Calculated properties

According to rev-vdW-DF2, Cd2AsI (I-42d) (remark: doubtful: it includes the strain energy of another functional's geometry) has a formation energy of -0.35 eV per atom.
According to PBEsol, HfZrAg (I4mm) has a formation energy of -0.13 eV per atom.
According to LDA, CdZn3Se2Te2 (Pm) (remark: doubtful: it includes the strain energy of another functional's geometry) has a formation energy of -0.47 eV per atom.
According to r²SCAN-L, CdPtNiPb (F-43m) has a formation energy of 0.03 eV per atom.
At the PET-OMAD-S (machine-learned potential) level, AgCuHgSiSe4 (I-4) shows a formation energy of -0.25 eV per atom.
At the LDA level, MgScAuCu (F-43m) shows a formation energy of -0.52 eV per atom.
According to r2SCAN, AgTaF6 (silver hexafluorotantalate) (R-3m) has a formation energy of -2.94 eV per atom.
According to LDA, MgScNiCu (F-43m) has a formation energy of -0.28 eV per atom.
According to PBEsol, CuAlSeTe (Cc) has a formation energy of -0.43 eV per atom.
According to HSE06, Au2AgIn (P4/mmm) has a formation energy of -0.13 eV per atom.
According to PET-OMAD-S (machine-learned potential), Ta5VN6 (P-6) has a formation energy of -1.28 eV per atom.
At the HSE06 level, Cd2Zn2STeSe2 (Amm2) shows a formation energy of -0.74 eV per atom.
At the LDA level, Y4PdZn (P4/mmm) shows a formation energy of -0.39 eV per atom.
At the PBEsol level, Ti2AgPdGa2 (P-6m2) shows a formation energy of -0.45 eV per atom.
According to LDA, Rh2PdZn3 (P4/mmm) (remark: doubtful: it includes the strain energy of another functional's geometry) has a formation energy of -0.46 eV per atom.
According to r²SCAN+SOC, Ti2TaWN2 (P4mm) has a formation energy of -0.60 eV per atom.